DFT results

Co4NiSi10 in R-3m by MACE-MPA-0 (machine-learned potential) → modulus of rigidity (Hill average) 68.75 GPa, Hill Young's modulus EH 183.9 GPa, stiffness matrix element C11 305.9 GPa, stiffness matrix element C12 141.5 GPa, stiffness matrix element C13 118.2 GPa, stiffness matrix element C33 328.2 GPa
Sr3CaAl6O13 in R3m by SevenNet-l3i5 (machine-learned potential) → modulus of rigidity (Hill average) 31.32 GPa, Hill Young's modulus EH 83.69 GPa, highest zone-center phonon frequency of the computed cell 855.5 cm⁻¹, mixing energy relative to Ca4Al6O13 and Sr4Al6O13 in the I-43m structure 3.241 meV atom⁻¹
Ga2Al2P3As in Pmm2 by GFN1-xTB (tight binding) → modulus of rigidity (Hill average) 34.64 GPa, Hill Young's modulus EH 87.47 GPa
Zr2Sc2InGa in P-6m2 by MACE-MPA-0 (machine-learned potential) → modulus of rigidity (Hill average) 44.02 GPa, Hill Young's modulus EH 113.5 GPa, stiffness matrix element C11 140.4 GPa, stiffness matrix element C12 85.35 GPa, stiffness matrix element C13 41.46 GPa, stiffness matrix element C33 188.3 GPa
In2GaAl3P6 in Cm by PET-OMat-S (machine-learned potential) → modulus of rigidity (Hill average) 39.85 GPa, Hill Young's modulus EH 101.0 GPa, highest zone-center phonon frequency of the computed cell 408.8 cm⁻¹, mixing energy relative to GaAlP2 and InAlP2 in the R3m structure -1.760 meV atom⁻¹, Hill-averaged Poisson ratio 0.267, empirical Vickers hardness estimate 6.017 GPa
SnPtS2Se2 in C2/m by PET-MAD-S 1.6+D3(BJ) (machine-learned potential) → modulus of rigidity (Hill average) 24.85 GPa, Hill Young's modulus EH 62.17 GPa, Hill-averaged Poisson ratio 0.251
TaMnGe4 in C2/m by PET-OMat-S (machine-learned potential) → modulus of rigidity (Hill average) 85.29 GPa, Hill Young's modulus EH 199.3 GPa
SnSiGe2O8 in P-1 by rigid-ion Morse (force field) → modulus of rigidity (Hill average) 143.9 GPa, Hill Young's modulus EH 366.5 GPa, highest zone-center phonon frequency of the computed cell 957.0 cm⁻¹, mixing energy relative to SnGeO4 and SiGeO4 in the P21/c structure 21.79 meV atom⁻¹, Hill-averaged Poisson ratio 0.274, polycrystalline longitudinal sound velocity 8.791 km s⁻¹
ordered AuAl0.5Ga1.5 in Pn-3m by MACE-MPA-0 (machine-learned potential) → modulus of rigidity (Hill average) 19.99 GPa, Hill Young's modulus EH 55.18 GPa, highest zone-center phonon frequency of the computed cell 231.2 cm⁻¹, mixing energy relative to AuAl2 and AuGa2 in the Fm-3m structure 8.022 meV atom⁻¹, Hill-averaged Poisson ratio 0.380, polycrystalline longitudinal sound velocity 3.396 km s⁻¹
TaNb2B2 in P4/mbm by PET-OMat-S (machine-learned potential) → modulus of rigidity (Hill average) 167.0 GPa, Hill Young's modulus EH 410.4 GPa, stiffness matrix element C11 490.7 GPa, stiffness matrix element C12 131.1 GPa, stiffness matrix element C13 148.6 GPa, stiffness matrix element C33 434.5 GPa
CdHg7Zn2Te10 in P1 by PET-OMAD-S (machine-learned potential) → modulus of rigidity (Hill average) 13.46 GPa, Hill Young's modulus EH 36.47 GPa, highest zone-center phonon frequency of the computed cell 176.3 cm⁻¹, mixing energy relative to Cd4ZnTe5 and Hg4ZnTe5 in the Cm structure 1.013 meV atom⁻¹
In4AsP2Sb in P-42m by PET-MAD-S 1.6 (machine-learned potential) → modulus of rigidity (Hill average) 25.22 GPa, Hill Young's modulus EH 65.89 GPa, highest zone-center phonon frequency of the computed cell 290.6 cm⁻¹, mixing energy relative to In4P3Sb and In4As3Sb in the P-43m structure 0.371 meV atom⁻¹, Hill-averaged Poisson ratio 0.306, empirical Vickers hardness estimate 3.809 GPa
ordered Sn0.5Ge0.5O2 in Cmmm by MACE-MPA-0 (machine-learned potential) → modulus of rigidity (Hill average) 103.2 GPa, Hill Young's modulus EH 262.2 GPa
Zr3Si3N8 in R3 by SevenNet-l3i5+D3(BJ) (machine-learned potential) → modulus of rigidity (Hill average) 74.54 GPa, Hill Young's modulus EH 193.0 GPa, stiffness matrix element C11 263.3 GPa, stiffness matrix element C12 104.3 GPa, stiffness matrix element C13 84.39 GPa, stiffness matrix element C33 339.5 GPa
zinc blende Si0.5Ge0.5 by GFN1-xTB (tight binding) → modulus of rigidity (Hill average) 39.08 GPa, Hill Young's modulus EH 100.1 GPa, stiffness matrix element C11 114.3 GPa, stiffness matrix element C12 57.34 GPa, stiffness matrix element C44 48.29 GPa, Hill-averaged Poisson ratio 0.281
ReMoWO9 in P3m1 by MACE-MPA-0 (machine-learned potential) → modulus of rigidity (Hill average) 77.79 GPa, Hill Young's modulus EH 201.2 GPa, highest zone-center phonon frequency of the computed cell 961.0 cm⁻¹, Hill-averaged Poisson ratio 0.293, polycrystalline longitudinal sound velocity 6.676 km s⁻¹, transverse acoustic velocity vT in polycrystalline form 3.611 km s⁻¹
In4Ga2ScAlN8 in C2 by PET-MAD-S 1.6 (machine-learned potential) → modulus of rigidity (Hill average) 70.24 GPa, Hill Young's modulus EH 182.9 GPa, highest zone-center phonon frequency of the computed cell 659.9 cm⁻¹, mixing energy relative to In2GaAlN4 and In2GaScN4 in the I-4 structure 12.65 meV atom⁻¹, Hill-averaged Poisson ratio 0.302, polycrystalline longitudinal sound velocity 6.445 km s⁻¹
Sc3CuS3Te2 in P-62m by MACE-MPA-0 (machine-learned potential) → modulus of rigidity (Hill average) 4.33 GPa, Hill Young's modulus EH 12.53 GPa, stiffness matrix element C11 53.02 GPa, stiffness matrix element C12 44.68 GPa, stiffness matrix element C13 31.01 GPa, stiffness matrix element C33 41.27 GPa
HfTa3O8 in I4/mmm by MACE-MPA-0 (machine-learned potential) → modulus of rigidity (Hill average) 74.55 GPa, Hill Young's modulus EH 206.6 GPa, highest zone-center phonon frequency of the computed cell 607.8 cm⁻¹
MoSi2C3 in P3m1 by SevenNet-0 (machine-learned potential) → modulus of rigidity (Hill average) 64.00 GPa, Hill Young's modulus EH 173.5 GPa, stiffness matrix element C11 290.3 GPa, stiffness matrix element C12 126.5 GPa, stiffness matrix element C13 156.4 GPa, stiffness matrix element C33 368.5 GPa
MgZn3Sn2Ge2N8 in P1 by PET-OMat-S (machine-learned potential) → modulus of rigidity (Hill average) 74.30 GPa, Hill Young's modulus EH 188.7 GPa, highest zone-center phonon frequency of the computed cell 687.3 cm⁻¹, mixing energy relative to Zn2SnGeN4 and Mg2SnGeN4 in the Pc structure 3.170 meV atom⁻¹, Hill-averaged Poisson ratio 0.270, polycrystalline longitudinal sound velocity 6.409 km s⁻¹
MgZnSnGeO6 in R3 by rigid-ion Morse (force field) → modulus of rigidity (Hill average) 73.79 GPa, Hill Young's modulus EH 192.1 GPa, stiffness matrix element C11 329.7 GPa, stiffness matrix element C12 129.2 GPa, stiffness matrix element C13 78.94 GPa, stiffness matrix element C33 246.9 GPa
ordered Sc0.8In0.2N in C2/m by PET-MAD-S 1.6 (machine-learned potential) → modulus of rigidity (Hill average) 140.0 GPa, Hill Young's modulus EH 336.9 GPa
MgCdZn2O4 in R3m by PBEsol → modulus of rigidity (Hill average) 32.60 GPa, Hill Young's modulus EH 89.96 GPa, stiffness matrix element C11 179.1 GPa, stiffness matrix element C12 96.00 GPa